First-principles data

1. CuGaO2 (Cmc21), at 10 GPa: DFT (PBEsol) longest distance from O to its first shell of neighbours 2.045 Å, change in volume -6.381 %
2. TiSiO4 (Cmmm, #65), under biaxial strain of +2% in the (001) plane: DFT (PBE) longest distance from O to its first shell of neighbours 2.075 Å, strain normal to the (001) plane -1.031 %